According to AM05, NbRuNiAl [P4mm, tetragonal] has a density of states within about 0.2 eV of the Fermi energy of 0.869 states/eV per atom and an average Fermi velocity of 3.300 10⁵ m/s.

According to GGA-PBEsol, NaAgTe [Cmme, orthorhombic] has an average ε_∞ of 6.419 and an isotropically averaged refractive index n(λ → ∞) of 2.534.

At the GGA-PBEsol level, NbRu5Al4 [P4/mmm, tetragonal] shows a ΔE_f of -0.60 eV atom⁻¹.

At the MACE-MPA-0 (machine-learned potential) level, TaRuSi [Cmcm, orthorhombic] (remark: without LO-TO splitting) shows a top zone-centre optical mode of 395 cm-1.

According to r²SCAN, copper thiogallate [I-42d, tetragonal] (in the unit cell of CuInS2) has a calculated VBM–CBM gap of 0.59 eV. As measured, unstrained CuGaS2 (chalcopyrite, I-42d) has a band gap of 2.43 eV (300 K).

According to SOGGA, Sc2RuPt [P4/mmm, tetragonal] ((100) plane strained biaxially by +3%) has a volume of 17.0 Å³/atom.

According to r²SCAN, Mo3AsP2 [P-6m2, hexagonal] has a crystal density of 7.853 g/cc, a mean nearest-neighbour distance of 2.470 Å, a lattice parameter a of 3.267 Å, a length of lattice vector c of 9.717 Å and a mean distance between the molybdenum site and the 6 closest atoms of 2.486 Å.

According to PET-OMat-S (machine-learned potential), TaCuSi2 [P4/nmm] has a volume of 14.3 Å³/atom.